[transition-state theory on r²SCAN+rVV10] otherwise clean Si(001)-2×1, reaction H* + H* → H2(g) (recombinative desorption) at facing atoms of two dimer rows (Ge-H and Ge-H), 2.36 nm² cell (remark: this method missed its lab check on barriers; a bare dimer is flat rather than buckled in some state; a state with two lone dangling bonds may have a lower, spin-polarized form): log10(k/s⁻¹) at 400 °C = -0.5, log10(k/s⁻¹) at 600 °C = 2.8, log10(k/s⁻¹) at 800 °C = 4.8, log10(k/s⁻¹) at 1000 °C = 6.2
[transition-state theory on rev-vdW-DF2//r²SCAN+rVV10] OH-terminated α-cristobalite SiO2(101), 4.9 single SiOH/nm², reaction O-H* + SiH2I2 → O-SiH2I* + HI (first ligand exchange), surface supercell of 1.63 nm² (remark: r2SCAN+rVV10 missed its lab check on barriers): log10 of the rate coefficient in s⁻¹ for crossing the barrier out of the adsorbed state at 300 °C = 5.7, log10 of the rate coefficient in s⁻¹ for crossing the barrier out of the adsorbed state at 400 °C = 6.6
[transition-state theory on HSE06-D3(BJ)//r²SCAN+rVV10 with a ωB97M-V cluster correction] H-saturated Si(100)-(2×1) dimer surface, one H per dimer atom, reaction Si-H* + Sn(NMe2)4 → Si-Sn(NMe2)3* + HNMe2 (ligand exchange on a hydrogen-ended surface), surface supercell of 1.18 nm² (remark: not checked against measurements): log10 of the rate coefficient in s⁻¹ for crossing the barrier out of the adsorbed state at 100 °C = 3.0, log10 of the rate coefficient in s⁻¹ for crossing the barrier out of the adsorbed state at 200 °C = 5.1, log10 of the rate coefficient in s⁻¹ for crossing the barrier out of the adsorbed state at 300 °C = 6.5, log10 of the rate coefficient in s⁻¹ for crossing the barrier out of the adsorbed state at 400 °C = 7.4
[transition-state theory on rev-vdW-DF2//r²SCAN+rVV10] AlN(10-10) surface with one NH2 bonded to each topmost Al atom and one H to each topmost N atom, reaction N-H* + GaMe3 → N-GaMe2* + CH4 (first ligand exchange), simulation cell of area 0.93 nm² (remark: r2SCAN+rVV10 missed its lab check on barriers): common logarithm of the rate coefficient in s⁻¹ for reaction from the adsorbed state at T = 100 °C = -3.5, common logarithm of the rate coefficient in s⁻¹ for reaction from the adsorbed state at T = 200 °C = 0.0, common logarithm of the rate coefficient in s⁻¹ for reaction from the adsorbed state at T = 300 °C = 2.2, common logarithm of the rate coefficient in s⁻¹ for reaction from the adsorbed state at T = 400 °C = 3.8
[transition-state theory on ωB97M-V//r²SCAN+rVV10] otherwise clean GaN(11-20), reaction H* + H* → H2(g) (recombinative desorption) at two bonded surface atoms (Ga-H and N-H), 1.14 nm² cell (remark: r2SCAN+rVV10 missed its lab check on barriers): log10(k/s⁻¹) at 700 °C = 1.8, log10(k/s⁻¹) at 900 °C = 3.8, log10(k/s⁻¹) at 1100 °C = 5.1
[transition-state theory on HSE06-D3(BJ)//r²SCAN+rVV10 with a ωB97M-V cluster correction] mixed SH- and H-terminated Ge(100)-(2×1), one of each on every dimer, SH all on one side of the dimer row, reaction S-H* + MoO2Cl2 → S-MoO2Cl* + HCl (first ligand exchange), surface supercell of 1.28 nm² (remark: r2SCAN+rVV10 missed its lab check on barriers): log10 of the rate coefficient in s⁻¹ for crossing the barrier out of the adsorbed state at 300 °C = 5.6, log10 of the rate coefficient in s⁻¹ for crossing the barrier out of the adsorbed state at 400 °C = 6.6
[transition-state theory on ωB97M-V//r²SCAN+rVV10] hydrogen-passivated silicon (001) 2×1 surface with one buried C atom just under the reaction site, reaction Ge2H6(g) + H* → GeH3* + GeH4(g) (exchange with a surface group; the molecule's Ge atom gives one of its own H atoms to the leaving group, and takes the surface's) at a surface Si atom, surface supercell of 2.36 nm² (remark: not checked against measurements): log10 of the rate coefficient in s⁻¹ for crossing the barrier out of the adsorbed state at 800 °C = 5.7, log10 of the rate coefficient in s⁻¹ for crossing the barrier out of the adsorbed state at 1000 °C = 7.0
[transition-state theory on HSE06-D3(BJ)//r²SCAN+rVV10] amorphous Si3N4 with 4.3 NH2 and 4.3 NH per nm², etch step (*N)3Si(NH2) + HF(g) + NH3(g) → (*N)2SiF(NH2) + *NH + NH3(g) (HF breaking the Si-N back bond, with NH3 as the proton's relay), at the Si that starts bonded to N at 1.72, N at 1.75, N at 1.77 and N at 1.77 Å, whose 1.77 Å bond breaks, 1.16 nm² cell (remark: r2SCAN+rVV10 missed its lab check on barriers; its edge-sharing tetrahedra may be unusually reactive; one patch of a glass that a learned potential made; one site of one small amorphous model; the surface is metastable, as it has a lower form): common logarithm of the rate coefficient in s⁻¹ for crossing the barrier from the adsorbed state at 25 °C = -22.9, common logarithm of the rate coefficient in s⁻¹ for crossing the barrier from the adsorbed state at 250 °C = -8.3, common logarithm of the rate coefficient in s⁻¹ for crossing the barrier from the adsorbed state at 600 °C = -0.6